Computed values

- Pd₄Zn₂AgSn (space group P4/mmm): r2SCAN+SOC cell volume per atom 15.5 Å³ per atom
- Al₃NPAs (space group Imm2): HSE06 calculated energy gap 1.21 eV